Simulation summary

HSE06-D3(BJ)//r2SCAN+rVV10 run on chlorine-passivated silicon (111) surface, reaction SiH2(g) + Cl* → SiH2Cl* (insertion in a surface bond) at a surface Si atom, periodic surface cell, 1.15 nm² (remark: not checked against measurements; other bonds change too; the saddle covers only part of the step; the saddle may be that of another motion) finished: activation barrier (from an intermediate) = 2.22 eV
optB88-vdW//r2SCAN+rVV10 run on clean (100)-oriented TiN surface, reaction AlMe2(OiPr) → AlMe2* + OiPr* (AlMe2(OiPr) = isopropoxodimethylaluminium), simulation cell cross-section 1.16 nm² (remark: r2SCAN+rVV10 missed its lab check on barriers) finished: activation barrier (from the adsorbed state) = 2.01 eV, transition-state energy (relative to the separated reactants) = -0.63 eV
r2SCAN+rVV10 run on amorphous SiO₂ with 4.1×10¹⁴ OH/cm², reaction O-H* + O-AlEt2* → (O)2AlEt* + C2H6 (later ligand exchange; following O-H* + AlEt3 → O-AlEt2* + C2H6; the grafted Al is bonded to one O and one OH of the surface), periodic surface cell, 1.45 nm² (remark: this method missed its lab check on barriers; a higher saddle may lie on the way; one patch of a glass that a learned potential made) finished: activation barrier = 0.54 eV, reverse barrier (from the adsorbed products) = 1.70 eV
RPBE//r2SCAN+rVV10 run on clean silicon (001) 2×1 surface under an equibiaxial in-plane strain of +1.5%, reaction P (adatom) + Si (top layer) → P (top layer) + Si (adatom) (an adatom's exchange into the top layer), periodic surface cell, 2.44 nm² (remark: not checked against measurements; a bare dimer is flat rather than buckled in some state; on this stretched face a flat dimer may be lower) finished: activation barrier = 0.95 eV, reverse barrier = 0.31 eV
optB88-vdW//r2SCAN+rVV10 run on bare Mo(110) slab, reaction Mo(PhEt)2 → C16H19Mo* + H* (by C-H scission; Mo(PhEt)2 = bis(ethylbenzene)molybdenum) at a full inhibitor layer of (dimethylamino)trimethylsilane (bound by SiMe3(NMe2) → SiC5H14N* + ½ H2; 2.0 per nm²), simulation cell cross-section 1.54 nm² (remark: not checked against measurements; an unconfirmed saddle) finished: activation barrier (from the adsorbed state) = 1.52 eV
rev-vdW-DF2//r2SCAN+rVV10 run on stepped 4H-SiC(0001) surface with bilayer steps, H-terminated except at the reaction site, reaction SiH4(g) → SiH3* + H* (dissociative adsorption; SiH3 goes to the C atom and H to the Si atom) at an atom of a step's edge and the lower terrace's nearest (bare C and bare Si), periodic surface cell, 2.62 nm² (remark: r2SCAN+rVV10 missed its lab check on barriers) finished: activation barrier (from the adsorbed state) = 0.12 eV, transition-state energy (relative to the separated reactants) = -0.11 eV, reverse barrier = 3.13 eV, overall barrier (largest rise from any state to a later one) = 0.12 eV
RPBE//r2SCAN+rVV10 run on hydroxylated β-Ga₂O₃(010) with 5.8 terminal and 5.8 bridging OH/nm², reaction O-H* + AlMe2(OiPr) → O-AlMe(OiPr)* + CH4 (first ligand exchange), periodic surface cell, 1.37 nm² (remark: r2SCAN+rVV10 missed its lab check on barriers) finished: activation barrier (from the adsorbed state) = 0.64 eV, transition-state energy (relative to the separated reactants) = 0.18 eV, reverse barrier (from the adsorbed products) = 2.20 eV
rev-vdW-DF2//r2SCAN+rVV10 run on LaF3(0001), ligand transfer F* + Sn(acac)2 → acac* + SnF(acac), which hands acac to a top La atom (originally bonded to 9 F), 1.33 nm² cell (remark: r2SCAN+rVV10 missed its lab check on barriers; a higher saddle may lie on the way; a lower path may exist; the saddle covers only a later part of the step) finished: activation barrier (from the adsorbed state) = 0.58 eV, transition-state energy (relative to the separated reactants) = -0.63 eV
optB88-vdW//r2SCAN+rVV10 run on β-Si₃N₄(0001) with surface group densities of 6.0 nm⁻² (OH) and 6.0 nm⁻² (NH), reaction OH* + Hacac → acac* + H2O (Hacac = acetylacetone (enol)), simulation cell cross-section 1.50 nm² (remark: r2SCAN+rVV10 missed its lab check on barriers; the slab has a lower form) finished: activation barrier (from the adsorbed state) = 2.11 eV, transition-state energy (relative to the separated reactants) = 1.22 eV
RPBE//r2SCAN+rVV10 run on clean silicon (001) 2×1 surface under an equibiaxial in-plane strain of −3.0%, reaction Ge (adatom) + Si (top layer) → Ge (top layer) + Si (adatom) (an adatom's exchange into the top layer), periodic surface cell, 2.22 nm² (remark: not checked against measurements; a spin crossing wasn't calculated; a structure isn't fully relaxed; its electronic state is in doubt) finished: activation barrier = 1.25 eV, reverse barrier = 0.90 eV
HSE06-D3(BJ)//r2SCAN+rVV10 run on GaN(101̄0) fully covered by NH₂ on the top Ga sites and H on the top N sites, one per site, reaction NH2* + H2S → SH* + NH3 (surface group's replacement), periodic surface cell, 0.99 nm² (remark: not checked against measurements; a higher saddle may lie on the way; the saddle covers only a later part of the step) finished: activation barrier (from the start of the path) = 1.09 eV, transition-state energy (relative to the separated reactants) = 0.31 eV, reverse barrier (from the adsorbed products) = 1.32 eV
PBE0-D3(BJ) on r2SCAN+rVV10 geometries run on amorphous MgSiO3, reaction Si-O + NH3 → Si-NH2 + H-O of one molecule with one Si-O bond, at one 1.61 Å bond picked as typical, with the attacked Si bonded to 4 O, and the leaving O to 1 Si and 3 Mg at angles of 82°, 99° and 113° to the bond (remark: barely checked against measurements; a learned potential made the glass; other bonds change too; probably about 0.2 eV too low, to judge by coupled cluster on molecules; the search is unsure in glasses with a metal; includes the molecule's move from another atom, where it may react more easily; the attacked bond doesn't fully break) finished: activation barrier (from the molecule's lowest state beside the bond) = 1.64 eV
RPBE//r2SCAN+rVV10 run on Nb(110) with 0.8×10¹⁴ cm⁻² Cl adsorbed on the terrace, etch step *NbCl2 + *Cl → NbCl3(g) (the Nb is an adatom, and takes Cl from the terrace), 1.23 nm^2 surface supercell (remark: not checked against measurements; a higher saddle may lie on the way; the saddle may be that of another motion) finished: activation barrier = 0.53 eV, reverse barrier (from the adsorbed products) = 0.07 eV
rev-vdW-DF2//r2SCAN+rVV10 run on clean rutile TiO₂(110) surface, etch step CH2F2(g) → CH2F (on 1 O and 1 Ti) + F (on 1 Ti) (CH2F2 breaking its C-F bond), 1.15 nm^2 surface supercell (remark: not checked against measurements; sensitive to the slab's thickness) finished: activation barrier (from the adsorbed state) = 1.43 eV, transition-state energy (relative to the separated reactants) = 0.82 eV, reverse barrier = 2.59 eV, overall barrier (largest rise from any state to a later one) = 1.43 eV
r2SCAN+rVV10 run on uncovered Ru(0001) surface, reaction F* + SiF3* → SiF4 (ligand's removal by a reducing agent's fragment; following SiF4 → SiF3* + F*; the grafted Si is bonded to three Ru of the surface), periodic surface cell, 1.01 nm² (remark: not checked against measurements) finished: activation barrier = 0.32 eV, reverse barrier (from the adsorbed products) = 0.12 eV
RPBE//r2SCAN+rVV10 run on fluorinated wurtzite ZnO(10-10), with 11.9 F per nm², ligand transfer F* + AlCl(CH3)2 → Cl* + AlF(CH3)2, which hands Cl to a top Zn atom (originally bonded to 4 F and 1 O), 1.34 nm² cell (remark: r2SCAN+rVV10 missed its lab check on barriers; a higher saddle may lie on the way; a lower path may exist; the surface is metastable, as it has a lower form) finished: activation barrier (from the adsorbed state) = 0.38 eV, transition-state energy (relative to the separated reactants) = -0.20 eV, reverse barrier (from the adsorbed products) = 0.75 eV, overall barrier (largest rise from any state to a later one, desorption included) = 0.38 eV
rev-vdW-DF2//r2SCAN+rVV10 run on native oxide of tungsten, modeled as amorphous WO₃ with 4.1 OH per nm², reaction C4H9S* + H2O → BuSH + OH* at a full inhibitor layer of butanethiol (bound by BuSH + OH* → C4H9S* + H2O; 4.1 per nm²), simulation cell cross-section 1.46 nm² (remark: r2SCAN+rVV10 missed its lab check on layers' densities and losses; an approximate top, which may be no true saddle; one patch of a glass that a learned potential made) finished: activation barrier (from the adsorbed state) = 1.44 eV, transition-state energy (relative to the separated reactants) = 0.96 eV
r2SCAN+rVV10 run on bare W(110) slab, reaction EtOH → C2H5O* + H* (by C-H scission; EtOH = ethanol), simulation cell cross-section 1.13 nm² (remark: this method missed its lab check on barriers) finished: activation barrier (from the adsorbed state) = 0.66 eV, transition-state energy (relative to the separated reactants) = -0.48 eV
RPBE//r2SCAN+rVV10 run on bare Cu(111), reaction C2H5S* + H2 → EtSH + H* at a full inhibitor layer of ethanethiol (bound by EtSH → C2H5S* + ½ H2; 6.1 per nm²), 1.48 nm² cell (remark: r2SCAN+rVV10 missed its lab check on layers' densities and losses; a higher saddle may lie on the way) finished: activation barrier (from the adsorbed state) = 1.28 eV, transition-state energy (relative to the separated reactants) = 1.28 eV
HSE06-D3(BJ)//r2SCAN+rVV10 run on hydrogen-passivated germanium (111) surface, reaction BCl3(g) + H* → BCl2* + HCl(g) (exchange with a surface group; the two bonds swap partners) at a surface Ge atom, periodic surface cell, 1.25 nm² (remark: not checked against measurements) finished: activation barrier (from the adsorbed state) = 1.39 eV, transition-state energy (relative to the separated reactants) = 1.04 eV, reverse barrier (from the adsorbed products) = 0.85 eV, overall barrier (largest rise from any state to a later one, desorption included) = 1.39 eV
r2SCAN+rVV10 run on hydrogen-passivated silicon (001) 2×1 surface with one buried Ga atom just under the reaction site, reaction H* + H* → H2(g) (recombinative desorption) at neighbouring atoms of two dimers in one row (Si-H and Si-H), periodic surface cell, 2.36 nm² (remark: this method missed its lab check on barriers) finished: activation barrier = 2.01 eV, reverse barrier (from the adsorbed products) = 0.54 eV
RPBE//r2SCAN+rVV10 run on hydroxylated monoclinic ZrO2(-111), with 4.5 bridging OH per nm², reaction O-H* + ZrCp(NMe2)3 → O-Zr(NMe2)3* + CpH (first ligand exchange), 1.33 nm² cell (remark: r2SCAN+rVV10 missed its lab check on barriers; a higher saddle may lie on the way; the saddle covers only a later part of the step) finished: activation barrier (from the start of the path) = 0.12 eV, transition-state energy (relative to the separated reactants) = 1.09 eV, reverse barrier (from the adsorbed products) = 1.00 eV, overall barrier (largest rise from any state to a later one, desorption included) = 1.26 eV
HSE06-D3(BJ)//r2SCAN+rVV10 run on model of the native oxide film on cobalt, wurtzite CoO(0001) with bridging OH at a surface density of 5.7 nm⁻², reaction C6H6N* + H2O → aniline + OH* at a full inhibitor layer of aniline (bound by aniline + OH* → C6H6N* + H2O; 3.6 per nm²), simulation cell cross-section 1.40 nm² (remark: r2SCAN+rVV10 missed its lab check on layers' densities and losses; includes a rearrangement of the surface) finished: activation barrier (from the adsorbed state) = 0.37 eV
RPBE//r2SCAN+rVV10 run on bare InAs(110) surface, reaction N (adatom) + As (top layer) → N (top layer) + As (adatom) (an adatom's exchange into the top layer), periodic surface cell, 1.57 nm² (remark: not checked against measurements) finished: activation barrier (from an intermediate) = 0.90 eV, reverse barrier (from an intermediate) = 1.06 eV